Task: estimate the r2SCAN meta-GGA result for tetragonal Pt<sub>5</sub>Zn<sub>4</sub>Al (space group P4/mmm).
Answer: Bader volume averaged over Pt sites 19.3 Å3, Bader volume averaged over Zn sites 10.3 Å3 and Bader volume averaged over Al sites 4.5 Å3

Q: What does r2SCAN+rVV10 shifted to the HSE06 gap give for monoclinic Rb<sub>3</sub>NdAc<sub>2</sub>S<sub>6</sub> (space group C2/m)?
A: The static refractive index n(0) is 2.09, the high-frequency dielectric constant ε<sub>∞</sub> is 4.37, the index of refraction at 589 nm is 2.18, the birefringence in the long-wavelength limit is 0.091, the Δn at 589 nm is 0.111 and the V<sub>d</sub> is 16.

Q: What does r2SCAN shifted to the HSE06 gap give for orthorhombic ordered Cs<sub>0.75</sub>Rb<sub>0.25</sub>Au (space group Pmmm)?
A: The static refractive index n(0) is 2.48, the high-frequency dielectric constant ε<sub>∞</sub> is 6.17, the index of refraction at 589 nm is 3.05, the birefringence in the long-wavelength limit is 0.006, the Δn at 589 nm is 0.034 and the optical absorption edge at 1 μm⁻¹ (direct transitions only) is 1.72 eV.

Task: estimate the HSE06 hybrid DFT result for monoclinic K<sub>2</sub>Ga<sub>2</sub>As<sub>2</sub>O (space group C2/m).
Answer: calculated minimum direct band gap 1.83 eV and calculated band gap including spin-orbit coupling 1.64 eV